DFT results

h-BN in P63/mmc, vanadium (V, which isn't a vacancy) on B's site by r2SCAN+rVV10 => local moment on the V atom (charge -1, in its PAW sphere) 2.24 μB